formula	case	functional	remark	result
the gas-phase oxidative addition Ir(acac)(CO)2 + CH4 → IrH(acac)(CH3)(CO)2	acac: acetylacetonate	transition-state theory with Eckart tunneling on ωB97M-V//ωB97X-D3(BJ)	this method missed its lab check on rates; may be far slower at low pressure	decadic logarithm of the reaction rate constant in cm³ per molecule per second at 100 °C in the high-pressure limit -35.3; decadic logarithm of the reaction rate constant in cm³ per molecule per second at 200 °C in the high-pressure limit -30.4; decadic logarithm of the reaction rate constant in cm³ per molecule per second at 300 °C in the high-pressure limit -27.2; decadic logarithm of the reaction rate constant in cm³ per molecule per second at 400 °C in the high-pressure limit -24.9
gas-phase reaction Si(OCH3)3(CH2CH2CH3) + Si(CH3)(OSiH3)3 → Si(CH3)(OCH3)2(CH2CH2CH3) + Si(OCH3)(OSiH3)3	second reactant: a molecular model of a methyl; surface modeled: a low-k organosilicate	transition-state theory with Eckart tunneling on ωB97M-V//ωB97X-D3(BJ)	not checked against measurements	decadic logarithm of the reaction rate constant in cm³ per molecule per second at 100 °C in the high-pressure limit -47.8; decadic logarithm of the reaction rate constant in cm³ per molecule per second at 200 °C in the high-pressure limit -41.6; decadic logarithm of the reaction rate constant in cm³ per molecule per second at 300 °C in the high-pressure limit -37.5; decadic logarithm of the reaction rate constant in cm³ per molecule per second at 400 °C in the high-pressure limit -34.6
gas-phase silylation Al(CH3CH(CH3)O)(CH3)2 + SiH4 → Al(CH3CH(CH3)O)(SiH3)(CH3) + CH4	-	transition-state theory with Eckart tunneling on CCSD(T)//ωB97X-D3(BJ)	not checked against measurements	decadic logarithm of the reaction rate constant in cm³ per molecule per second at 100 °C in the high-pressure limit -35.5; decadic logarithm of the reaction rate constant in cm³ per molecule per second at 200 °C in the high-pressure limit -31.0; decadic logarithm of the reaction rate constant in cm³ per molecule per second at 300 °C in the high-pressure limit -27.9; decadic logarithm of the reaction rate constant in cm³ per molecule per second at 400 °C in the high-pressure limit -25.8
gas-phase protolysis Ru(EtCp)(dmpd) + N2H4 → Ru(NH2NH)(dmpd) + EtCpH	EtCpH: 1-ethylcyclopentadiene, dmpd: 2,4-dimethylpentadienyl	transition-state theory with Eckart tunneling on PBE0-D3(BJ)//ωB97X-D3(BJ)	the same calculation in ωB97M-V missed its lab check on rates; part of the path wasn't followed, so the barrier may be higher	decadic logarithm of the reaction rate constant in cm³ per molecule per second at 100 °C in the high-pressure limit -35.4; decadic logarithm of the reaction rate constant in cm³ per molecule per second at 200 °C in the high-pressure limit -31.1; decadic logarithm of the reaction rate constant in cm³ per molecule per second at 300 °C in the high-pressure limit -28.4; decadic logarithm of the reaction rate constant in cm³ per molecule per second at 400 °C in the high-pressure limit -26.4
the gas-phase reaction Hf(MeCp)2(CH3)2 + B(OH)(OSiH3)2 → Hf(OB(OSiH3)2)(MeCp)2(CH3) + CH4	second reactant: a molecular model of boron's hydroxyl; surface modeled: silica	transition-state theory with Eckart tunneling on PBE0-D3(BJ)//ωB97X-D3(BJ)	not checked against measurements	decadic logarithm of the reaction rate constant in cm³ per molecule per second at 100 °C in the high-pressure limit -20.4; decadic logarithm of the reaction rate constant in cm³ per molecule per second at 200 °C in the high-pressure limit -19.8; decadic logarithm of the reaction rate constant in cm³ per molecule per second at 300 °C in the high-pressure limit -19.4; decadic logarithm of the reaction rate constant in cm³ per molecule per second at 400 °C in the high-pressure limit -19.2
gas-phase reaction CH3C(O)OH + SiH(NH2)3 → H2 + Si(NH2)3(OC(O)(CH3))	second reactant: a molecular model of a hydride on nitride; surface modeled: silicon nitride	transition-state theory with Eckart tunneling on ωB97M-V//ωB97X-D3(BJ)	not checked against measurements	decadic logarithm of the reaction rate constant in cm³ per molecule per second at 100 °C in the high-pressure limit -25.8; decadic logarithm of the reaction rate constant in cm³ per molecule per second at 200 °C in the high-pressure limit -23.7; decadic logarithm of the reaction rate constant in cm³ per molecule per second at 300 °C in the high-pressure limit -22.3; decadic logarithm of the reaction rate constant in cm³ per molecule per second at 400 °C in the high-pressure limit -21.3
oxidative addition of NH3 to Ir(acac)(CO)2 to form IrH(acac)(NH2)(CO)2 in the gas phase	acac: acetylacetonate	transition-state theory with Eckart tunneling on r²SCAN-D4//ωB97X-D3(BJ)	the same calculation in ωB97M-V missed its lab check on rates; may be far slower at low pressure	decadic logarithm of the reaction rate constant in cm³ per molecule per second at 100 °C in the high-pressure limit -32.1; decadic logarithm of the reaction rate constant in cm³ per molecule per second at 200 °C in the high-pressure limit -28.0; decadic logarithm of the reaction rate constant in cm³ per molecule per second at 300 °C in the high-pressure limit -25.2; decadic logarithm of the reaction rate constant in cm³ per molecule per second at 400 °C in the high-pressure limit -23.2
the gas-phase ligand exchange WF6 + AlH3 → WHF5 + AlH2F	-	transition-state theory with Eckart tunneling on CCSD(T)//ωB97X-D3(BJ)	not checked against measurements; overstated, as the saddle lies below the reactants; the pair may be trapped as a complex; its basis overbinds saddles with such heavy atoms, so the barrier is probably too low	decadic logarithm of the reaction rate constant in cm³ per molecule per second at 100 °C in the high-pressure limit -12.9; decadic logarithm of the reaction rate constant in cm³ per molecule per second at 200 °C in the high-pressure limit -12.7; decadic logarithm of the reaction rate constant in cm³ per molecule per second at 300 °C in the high-pressure limit -12.6; decadic logarithm of the reaction rate constant in cm³ per molecule per second at 400 °C in the high-pressure limit -12.5
the gas-phase protolysis Ni(CH2CHCH2)Cp + HI → Ni(CH2CHCH2)I + CpH	-	transition-state theory with Eckart tunneling on PBE0-D3(BJ)//ωB97X-D3(BJ)	the same calculation in ωB97M-V missed its lab check on rates	decadic logarithm of the reaction rate constant in cm³ per molecule per second at 100 °C in the high-pressure limit -17.2; decadic logarithm of the reaction rate constant in cm³ per molecule per second at 200 °C in the high-pressure limit -16.4; decadic logarithm of the reaction rate constant in cm³ per molecule per second at 300 °C in the high-pressure limit -15.9; decadic logarithm of the reaction rate constant in cm³ per molecule per second at 400 °C in the high-pressure limit -15.5
silyl-transfer reaction MoO2Cl2 + SiH4 → MoO2(SiH3)Cl + HCl in the gas phase	-	transition-state theory with Eckart tunneling on r²SCAN-D4//ωB97X-D3(BJ)	not checked against measurements	decadic logarithm of the reaction rate constant in cm³ per molecule per second at 100 °C in the high-pressure limit -34.6; decadic logarithm of the reaction rate constant in cm³ per molecule per second at 200 °C in the high-pressure limit -29.9; decadic logarithm of the reaction rate constant in cm³ per molecule per second at 300 °C in the high-pressure limit -26.8; decadic logarithm of the reaction rate constant in cm³ per molecule per second at 400 °C in the high-pressure limit -24.6
gas-phase oxidative addition of SiH2Cl2 to CuI to form Cu(SiH2Cl)ClI	-	transition-state theory with Eckart tunneling on CCSD(T)//ωB97X-D3(BJ)	the same calculation in ωB97M-V missed its lab check on rates; a large T1 diagnostic; needs a change of spin, so may be far slower; may be far slower at low pressure; a path in another spin may be far faster; its basis overbinds saddles with such heavy atoms, so the barrier is probably too low	common logarithm of the limiting high-pressure second-order rate constant in cm³/(molecule·s) at 100 °C via the triplet pathway -43.5; common logarithm of the limiting high-pressure second-order rate constant in cm³/(molecule·s) at 200 °C via the triplet pathway -37.0; common logarithm of the limiting high-pressure second-order rate constant in cm³/(molecule·s) at 300 °C via the triplet pathway -32.7; common logarithm of the limiting high-pressure second-order rate constant in cm³/(molecule·s) at 400 °C via the triplet pathway -29.7
the gas-phase reaction HfCl4 + Si(OH)(NH2)3 → Hf(OSi(NH2)3)Cl3 + HCl	second reactant: a molecular model of a silanol on nitride; surface modeled: silicon nitride	transition-state theory with Eckart tunneling on r²SCAN-D4//ωB97X-D3(BJ)	not checked against measurements; another of the model's groups binds in the highest saddle, which may lie too low; overstated, as the saddle lies below the reactants	decadic logarithm of the reaction rate constant in cm³ per molecule per second at 100 °C in the high-pressure limit -9.6; decadic logarithm of the reaction rate constant in cm³ per molecule per second at 200 °C in the high-pressure limit -10.3; decadic logarithm of the reaction rate constant in cm³ per molecule per second at 300 °C in the high-pressure limit -11.2; decadic logarithm of the reaction rate constant in cm³ per molecule per second at 400 °C in the high-pressure limit -11.8
exchange reaction WCl5(g) + SiH(CH3)3(g) → WHCl4(g) + SiCl(CH3)3(g)	-	transition-state theory with Eckart tunneling on PBE0-D3(BJ)//ωB97X-D3(BJ)	not checked against measurements; strong spin-orbit coupling is left out	decadic logarithm of the reaction rate constant in cm³ per molecule per second at 100 °C in the high-pressure limit -17.8; decadic logarithm of the reaction rate constant in cm³ per molecule per second at 200 °C in the high-pressure limit -17.2; decadic logarithm of the reaction rate constant in cm³ per molecule per second at 300 °C in the high-pressure limit -16.7; decadic logarithm of the reaction rate constant in cm³ per molecule per second at 400 °C in the high-pressure limit -16.4
gas-phase reaction RuCp2 + Si(OH)(NH2)3 → Ru(OSi(NH2)3)Cp + CpH	second reactant: a molecular model of a silanol on nitride; surface modeled: silicon nitride	transition-state theory with Eckart tunneling on ωB97M-V//ωB97X-D3(BJ)	not checked against measurements; another of the model's groups binds in the highest saddle, which may lie too low; part of the path wasn't followed, so the barrier may be higher	decadic logarithm of the reaction rate constant in cm³ per molecule per second at 100 °C in the high-pressure limit -39.7; decadic logarithm of the reaction rate constant in cm³ per molecule per second at 200 °C in the high-pressure limit -34.5; decadic logarithm of the reaction rate constant in cm³ per molecule per second at 300 °C in the high-pressure limit -31.2; decadic logarithm of the reaction rate constant in cm³ per molecule per second at 400 °C in the high-pressure limit -28.8
gas-phase reaction WCl5 + Si(NH2)4 → W(NHSi(NH2)3)Cl4 + HCl	second reactant: a molecular model of an amino group; surface modeled: silicon nitride	transition-state theory with Eckart tunneling on r²SCAN-D4//ωB97X-D3(BJ) (ωB97X-V for some structures)	not checked against measurements; another of the model's groups binds in the highest saddle, which may lie too low; a far lower saddle may exist; overstated, as the saddle lies below the reactants; strong spin-orbit coupling is left out	decadic logarithm of the reaction rate constant in cm³ per molecule per second at 100 °C in the high-pressure limit -14.5; decadic logarithm of the reaction rate constant in cm³ per molecule per second at 200 °C in the high-pressure limit -14.8; decadic logarithm of the reaction rate constant in cm³ per molecule per second at 300 °C in the high-pressure limit -15.0; decadic logarithm of the reaction rate constant in cm³ per molecule per second at 400 °C in the high-pressure limit -15.1
exchange reaction SiF4(g) + AlCl3(g) → SiClF3(g) + AlCl2F(g)	-	transition-state theory with Eckart tunneling on r²SCAN-D4//ωB97X-D3(BJ)	not checked against measurements	decadic logarithm of the reaction rate constant in cm³ per molecule per second at 100 °C in the high-pressure limit -17.1; decadic logarithm of the reaction rate constant in cm³ per molecule per second at 200 °C in the high-pressure limit -16.5; decadic logarithm of the reaction rate constant in cm³ per molecule per second at 300 °C in the high-pressure limit -16.0; decadic logarithm of the reaction rate constant in cm³ per molecule per second at 400 °C in the high-pressure limit -15.7